DFT results

compound & case & method & remark & result \\
\hline
substrate-free HfO2 film 3 cation layers thick, cut parallel to the (111) plane of the non-polar Pbcn crystal & clean slab, indexed to a 4.9 × 5.7 × 5.2 Å bulk cell & r2SCAN+rVV10 & not checked against measurements; it may have no barrier to the lower form; only metastable & average metal–oxygen bond distance for surface O bonded to 2 cations 1.97 angstrom; mean QTAIM charge of surface O with 2 nearest-neighbour cations -1.26 e; average metal–oxygen bond distance for surface O bonded to 3 cations 2.12 angstrom; mean QTAIM charge of surface O with 3 nearest-neighbour cations -1.35 e \\
free-standing (111) slab of polar orthorhombic (Pca21) Hf0.5Zr0.5O2 with 5 cation layers & polar axis along [001], Hf and Zr ordered in alternate layers, 1×2 supercell, OH⁻ and H⁺ adsorbed on the positive and negative faces respectively, 1 of each per 91 Å² & r2SCAN+rVV10 & not checked against measurements & average metal–oxygen bond distance for O bonded to 2 cations at the negatively poled surface 1.99 angstrom; average Bader charge of O bonded to 2 cations at the negative polar face -1.26 e; average metal–oxygen bond distance for O bonded to 3 cations at the negatively poled surface 2.15 angstrom; average Bader charge of O bonded to 3 cations at the negative polar face -1.34 e; average metal–oxygen bond distance for O bonded to 4 cations at the negatively poled surface 2.19 angstrom; average Bader charge of O bonded to 4 cations at the negative polar face -1.33 e \\